First-principles data

At the r2SCAN level, MnAu3Zn4 [I4/mmm] shows a Fermi-level density of states g(EF) in the presence of SOC of 0.23 per eV per atom.